Compound  Space group  Method  Calculated least direct gap [eV]  Calculated band gap with spin-orbit coupling [eV]  Calculated least direct gap with spin-orbit coupling [eV]
C6H10AuCl  P41  HSE  4.66  4.41  4.43